Simulation summary

Formula, Method, "d_TS(ad–Co), shortest, lowest-barrier hop [Å]", "Transition-state height above the clean surface's topmost atom, for the lowest-barrier hop [Å]", Bader charge in the transition state (TS) of the easiest hop [e], Magnitude of the Hirshfeld atomic spin population N↑ − N↓ of the adatom at the easiest hop's saddle point [Bohr magnetons]
"Ti/Co(0001) (single adatom, 1.5% biaxial compression)", RPBE, 2.23, 1.77, 0.95, 1.20